Simulation summary

According to RPBE//r²SCAN+rVV10, the etch step (*O)3Si(CH3) + H2O(g) → (*O)2Si(CH3)(OH) + *OH (H2O breaking the Si-O back bond) on a-SiO₂ surface at a coverage of 4.1 Si-CH₃ nm⁻² (reaction site: Si, initial bonds to O: 1.61, 1.64 and 1.66 Å, to C: 1.84 Å, bond broken: 1.66 Å, cell area: 1.45 nm²) (remark: r2SCAN+rVV10 missed its lab check on barriers; may include the release of crowding strain; one patch of a glass that a learned potential made; one site of one small amorphous model) has an activation energy Ea with respect to the adsorbed reactant state of 1.60 eV, an E(TS) − E(separated reactants) of 1.50 eV and a reverse barrier of 2.56 eV.